First-principles data

formula	method	shortest bond from adsorbate Mo to surface Si [Å]	shortest bond from adsorbate Mo to surface Mo [Å]	Mo-F bond length within the adsorbate [Å]
adsorbed MoF on the Mo–Si-terminated t-MoSi₂(110) surface (t = tetragonal)	rev-vdW-DF2	2.36	2.43	1.90